We ran LDA on a 2D slab of Bi2Sb2SeTe5 (P2/m) (1-layer) and found that its ionization potential is 5.2 eV. Experimentally, bulk C (diamond, Fd-3m) has a smallest direct gap of 7.3 eV (Γ25'v to Γ15c). When the (001) surface of C (Ia-3) (6.7 Å film, hydrogen-capped) is calculated with LDA, the calculated Eg (direct) is 2.653 eV. We ran GGA-PBEsol on a neutral vacancy on the Sb sublattice (next to 4 In) in In4BAs2Sb3 (Cm) (supercell size: 30 atoms) and found that its average nearest-neighbor outward relaxation at the defect site is -0.551 Å and its largest host-atom relaxation distance is 0.680 Å. When BaTeS2 (P-421m) is calculated with GGA-PBE, the average volume per atom is 28 Å^3/atom. When Cs2Ca2Br5Cl (I4/mmm) is calculated with PET-OMat-S+D3(BJ) (machine-learned potential), the ΔEf is -2.3 eV/atom. We ran GGA-PBEsol on the (11-20) facet of magnesium zinc selenide (MgZnSe2) (R3m) (6.1 Å thick film) and found that its ionization potential is 5.8 eV. When Fe4Te3S5 (R3) is calculated with PET-OMat-S (machine-learned potential), the Hill shear modulus is 87.70 GPa, the VRH Young's modulus is 214.1 GPa, the highest zone-center phonon frequency of the computed cell is 369.8 cm⁻¹, the excess enthalpy over a mechanical mixture of Pa-3 FeTe2 and Pa-3 FeS2 is 99.83 meV/atom, the ν_VRH is 0.221 and the vL (polycrystal) is 6.042 km s⁻¹. When the (100) surface of CuBiOTe (P4/nmm) (4.0 Å film) is calculated with GGA-PBEsol (remark: doubtful), the density of states N(E) averaged over approximately EF ± 0.2 eV is 0.128 states/eV per atom. We ran GGA-PBE on neutral interstitial O in Hf3CN2 (I4/mmm) (supercell size: 30 atoms, reference: pure elements) and found that its formation energy E_f is 0.4 eV. We ran LDA on a neutral Ti vacancy (next to 6 N) in Ti3CN2 (P-3m1) (24-atom cell) and found that its density of states N(E) averaged over approximately EF ± 0.4 eV is 0.242 states/eV per atom. When the (010) surface of LiZrNbCu (Pmm2) (10.9 Å film) is calculated with GGA-PBE, the surface formation energy is 1.3 J m⁻². We ran GGA-PBEsol on neutral interstitial C in hafnium zirconium titanium nitride (Hf3ZrTi2N6) (P2/m) (supercell size: 24 atoms, reference: pure elements) and found that its formation energy E_f is 4.1 eV.